Simulation summary

Task: estimate the r2SCAN result for silicon magnesium oxide glass (Si0.78Mg0.22O1.78) (remark: a learned potential made the glass).
Answer: formation energy E_f -2.897 eV atom⁻¹

Q: What does r2SCAN give for SiYMgON glass (25.6 at.% Si, 7.7 at.% Y, 7.3 at.% Mg, 38 at.% O and 21.4 at.% N) (remark: a learned potential made the glass)?
A: The formation energy E_f is -2.374 eV atom⁻¹.